Calculated properties

compound  space group  case  functional  remark  result
a-Ga-Zn-O (cation ratio Ga:Zn = 1:1)  -  O atom (of a hydroxyl; neighbours Ga at 1.89 Å (which has 4 O), Ga at 1.92 Å (4 O); H at 0.982 Å; 0.98 Å from the defect) at interstitial H (charge +1; as a hydroxyl; nearest metals Ga at 2.4 Å, Ga at 2.5 Å, Ga at 2.6 Å, Zn at 2.9 Å and Zn at 3.1 Å)  r2SCAN with a full core hole  such values missed their lab check; a learned potential made the glass; includes a lasting rearrangement of the glass  O K-edge XAS onset shift vs. the same atom in the defect-free structure 1.34 eV; ΔE_centroid (O K-edge XAS, relative to the same atom without the defect) 0.94 eV
Si(100)-(2×1) with one Si–OH and one Si–H on every dimer (same-side OH ordering along the row)  -  reaction O-H* + O-Sn(NMe2)3* → (O)2Sn(NMe2)2* + HNMe2 (later ligand exchange; following O-H* + Sn(NMe2)4 → O-Sn(NMe2)3* + HNMe2; the grafted Sn is bonded to one O of the surface), simulation cell of area 1.18 nm²  rev-vdW-DF2//r2SCAN+rVV10  r2SCAN+rVV10 missed its lab check on barriers; may be largely strain  energy barrier 0.30 eV; backward activation energy from the adsorbed product complex 0.48 eV; maximum rise in energy from any state to a later one on the full reaction and desorption profile 0.54 eV
non-crystalline InGaZnO4  -  O atom (bonded to 1 In and 2 Ga; 3.30 Å from the defect) at interstitial H (charge -1; as a hydroxyl; nearest metals Ga at 2.6 Å, Ga at 2.7 Å, In at 2.9 Å, Ga at 3.0 Å and Ga at 3.4 Å)  r²SCAN  such values missed their lab check; a learned potential made the glass; metals trap two of the electrons, and in HSE06 such forms are almost never as stable as charge +1; includes a lasting rearrangement of the glass  C_Q(¹⁷O) 5.22 MHz; EFG asymmetry parameter η 0.68
gas-phase dissociation CrO2(OH)(OiPr)⁻ → CrO2(OH)⁻ + OiPr  -  -  ωB97M-V//ωB97X-D3(BJ)  not checked against measurements; the double hybrid and the other functionals disagree  reaction energy for dissociation at 0 K 3.02 eV
amorphous Al2O3 on amorphous InGa3Zn2O8  -  model's 49 O atoms bonded to three Al in the amorphous Al2O3 in a stack  PBEsol on HSE06 geometries  atoms' shifts narrowly missed their lab check; one small model of the interface  avg. initial-state O 1s CLS vs. mean BE in the a-Al2O3 interior 0.06 eV; lowest value of the initial-state O 1s core-level shift (CLS) with the mean line inside the a-Al2O3 layer taken as zero -0.89 eV; max. initial-state O 1s BE shift (vs. mean BE inside the a-Al2O3) 0.69 eV
interstitial H in amorphous In-Sn oxide (In:Sn = 5:1)  -  155-atom sample no. 1, Fermi level at the conduction band minimum, against ½H2  HISS  a learned potential made the glass; not checked against measurements  ΔE_f of the most stable configuration among the sites, q = +1 -1.53 eV; formation energy of the charge -1 defect at its most stable site, with only hydrides counted in the -1 state 0.70 eV
hydroxylated bixbyite In2O3(111), with 3.4 bridging OH per nm²  -  surface O atom (bonded to H and 2 In; donating an H bond to O; 0.6 Å below the adsorbate-free surface's top heavy atom) beside reacted SiMe3Cl (split into C3H9Si (on O) and Cl (on In)), coverage 0.56 per nm²  PBEsol ΔSCF on r2SCAN+rVV10 geometries  its lab check passed, but had no case like this; other products may be lower  O 1s core ionization energy (relative to the vacuum level of the surface with no adsorbate, calibrated using one experimental peak) 534.98 eV; O 1s relative binding energy (substrate line set to zero) 0.93 eV
bare Rh(111)  -  band of the symmetric Rh-C stretch of CH bonded to two C and Rh (mixed with the skeletal bend at CH bonded to two C and Rh; 2 modes per cell) at the reacting site after the step RuCp2 → Ru(C5H5)* + C5H5*, 1.0 nm² cell  r2SCAN+rVV10  the product may have lower forms  mean bond length ⟨r⟩ of the stretching bonds 2.176 Å; longitudinal interatomic force constant (Cartesian IFC) of the bond 3.8 eV/Å²; share of the assigned vibration in the band 56 %
Ti substituting for W in an isolated 2H-WS2 monolayer biaxially compressed by 2%  -  -  HSE  such sites, shapes and spins missed their lab check  net Bader charge of Ti in the -1 charge state 1.67 e; net spin polarization N_↑ − N_↓ in the -2 charge state 0.0 μB; nearest-neighbor Ti–S distance in charge state -2 2.38 Å; net Bader charge of Ti in the -2 charge state 1.66 e
the reaction HCOOH* → HCO* + OH* on Ru(10-15) precovered with 8.9 O per nm²  -  1.35 nm² cell  r2SCAN+rVV10//rev-vdW-DF2  not checked against measurements; the layer rearranges into a higher form than its reference, and a lower one may exist; the search may have missed a lower arrangement of the layer  ΔE_r (each adsorbed species calculated separately) 0.25 eV
OH-terminated amorphous HfO2 (6.7 OH nm⁻²)  -  surface Hf atom (bonded to 6 O, and to O of the adsorbate; 1.5 Å below the adsorbate-free surface's top heavy atom) beside intact adsorbed HCHO, surface coverage 0.84 nm⁻²  HSE06 ΔSCF on r2SCAN+rVV10 geometries  its lab check passed, but had no case like this; one small patch, and a learned potential made the glass; its calibration, in a metal, may not carry over; at best metastable, as a reacted form is lower; a bond of the surface opens; less sure for a transition metal in a compound  Hf 4f7/2 core ionization energy (relative to the vacuum level of the surface with no adsorbate, calibrated using one experimental peak) 21.45 eV
α-cristobalite SiO2(101) with 4.9 single silanols per nm²  -  C atom (in C6H17HfN2S; bonded to 3 H and C; one of 2 alike) of the adsorbed product of the step O-Hf(NEtMe)3* + H2S → O-Hf(NEtMe)2(SH)* + HNEtMe (earlier: Hf(NEtMe)4 binds at O-H and loses NEtMe as HNEtMe), coverage 0.61 per nm²  PBEsol ΔSCF on r2SCAN+rVV10 geometries  its lab check passed, but had no case like this; the product may have lower forms  C 1s core ionization energy (relative to the vacuum level of the surface with no adsorbate, calibrated using one experimental peak) 289.69 eV
cubic yttrium oxide  #206  defect pair of a missing O atom and Y-site Si, charge state +2, C1 symmetry  HSE06 at r2SCAN's lattice  -  average distance between the defect Si atom and 4 neighboring O atoms 1.683 Å
clean platinum (111) surface  -  ordered monolayer of the carboxylic acid C13H23F3O2 (R-COOH → RCOO* + ½ H2, R = 12,12,12-trifluorododecyl), 4.28 molecules per square nanometre, with 2 in the computational cell  rev-vdW-DF2  this kind of calculation missed its lab check  film thickness from the topmost atom of the uncoated substrate to the topmost atom of the monolayer, ignoring hydrogen 15.6 Å
amorphous Ga2O3  -  Ga atom (bonded to 5 O; 3.24 Å from the defect) at an O vacancy (charge +2; the missing O was bonded to 3 Ga; nearest metals Ga at 1.8 Å, Ga at 2.5 Å, Ga at 2.5 Å, Ga at 2.5 Å and Ga at 3.1 Å)  r²SCAN  not checked against measurements; a learned potential made the glass; includes a lasting rearrangement of the glass; without the cell's charged background, about 0.2 eV higher per unit of positive charge; with the core hole its sign may differ  Ga 1s binding energy shift without final-state effects, relative to the Ga average in the defect-free film 0.08 eV; initial-state Ga 1s core-level binding energy shift relative to the same atom in the defect-free structure 0.12 eV
amorphous SiO_x network with stoichiometry x = 1.5 (represented by Si44O66)  -  one Ar atom  r2SCAN+rVV10  not checked against measurements; the glass is a bond-switching model; in some cells the top is approximate, as no saddle converged  median permeation activation energy E_P (5 cells, maximum along the most favorable pathway through the glass, measured from the free gas) 1.26 eV; gas permeation activation barrier with zero-point vibrational energy (free gas to the highest point on the easiest path through the amorphous matrix, median for 5 cells) 1.29 eV; diffusion energy barrier ΔE_diff (top of the easiest pathway through the glass, with the lowest-energy site as zero), median value for 5 cells 1.52 eV; ZPE-corrected diffusion barrier (highest point on the lowest-barrier path through the glass, relative to the most stable site, median of 5 cells) 1.53 eV
aqueous conversion of [Zr(C2H4NO2)(C2H5NO2)(OH)(H2O)3]²⁺ (pentagonal bipyramidal, singlet, ligand bound by 1 amine N and 2 carboxyl O, protonated at amine N) to [Zr(C2H5NO2)2(OH)2(H2O)2]²⁺ (pentagonal bipyramidal, singlet, ligand bound by 3 carboxyl O, protonated at amine N ×2)  -  balanced by liquid water; ligand, in any protonation state: glycinate  ωB97M-V/SMD//B3LYP-D4 with 12 explicit outer waters and a learned potential's vibrations  not checked against measurements; unsure by about 10 kJ/mol  ΔG° at 25 °C 18.0 kJ/mol
adsorbed H on the (100) surface of ferromagnetic Ni  -  1.8 H/nm², most stable site  r2SCAN+rVV10 on rescaled rev-vdW-DF2 geometries  the same calculation in rev-vdW-DF2 missed its lab check on pure metals  H binding energy on the surface relative to half a gas-phase H2 molecule (negative if exothermic) -0.61 eV
amorphous indium gallium zinc oxide with an atomic ratio of In:Ga:Zn = 1:3:2  -  O atom (bonded to 1 In and 2 Ga at 1.89 to 2.10 Å), pristine, quenched model 8  HSE06 on r2SCAN geometries  such values missed their lab check; a learned potential made the glass  C_Q(¹⁷O) 3.03 MHz
adsorbed Al(CH3)2 on Al-terminated RuAl(100) carrying 14.9 pre-adsorbed F per nm²  -  A = 1.07 nm²  RPBE//rev-vdW-DF2  the same calculation in rev-vdW-DF2 missed its lab check on clean surfaces; the surface itself rearranges  E_f [reference phases: Al(s), CH4(g), H2(g)] -0.34 eV
amorphous indium gallium zinc oxide with an atomic ratio of In:Ga:Zn = 2:1:3  -  In atom (bonded to 5 O; 3.79 Å from the defect) at interstitial H (charge -1; as H on metal; nearest metals Zn at 1.7 Å, In at 1.9 Å, Zn at 2.9 Å, Zn at 3.4 Å and Ga at 3.5 Å)  r²SCAN  not checked against measurements; a learned potential made the glass; usually not the lowest form at this charge; includes a lasting rearrangement of the glass; without the cell's charged background, about 0.2 eV higher per unit of positive charge; with the core hole its sign may differ  In 1s binding energy shift without final-state effects, relative to the In average in the defect-free film -0.18 eV; initial-state In 1s core-level binding energy shift relative to the same atom in the defect-free structure -0.09 eV
Al at the coincidence interface of Ru(0001) with two sheets of graphene  -  substituting for Ru 3.3 Å from the interface plane, one solute atom per 0.82 nm², matched at 13:16 surface cells, rotated by 13.9°, graphene strained by -1% and -1%  r2SCAN+rVV10  not checked against measurements; an idealized interface, with no sites tried inside the graphene  solute segregation energy, referenced to a substitutional site in bulk Ru (negative values favour segregation) -0.07 eV
O vacancy with added H and F near the interface of orthorhombic Hf0.5Zr0.5O2(100) on amorphous SiO2  -  in orthorhombic Hf0.5Zr0.5O2, 0.3 Å from interface 1  HISS  one site in one model; the same calculation in HSE06 missed its lab check  (+2/0) charge transition level above the VBM of orthorhombic Hf0.5Zr0.5O2 4.22 eV; (0/-2) charge transition level above the VBM of orthorhombic Hf0.5Zr0.5O2 5.86 eV
4H-silicon carbide  -  defect pair of an interstitial O atom and Si-site Mg, 4H polytype, charge -1, Cs symmetry, atom: the defect's O, with 1 C, 1 Si and 1 Mg as neighbours  r²SCAN  -  single-atom spring constant k_max along the stiffest direction with all other atoms clamped 58.1 eV/Å²; on-site IFC (intermediate axis, other atoms fixed) 24.1 eV/Å²; on-site force constant along the softest direction (all other atoms fixed) 4.55 eV/Å²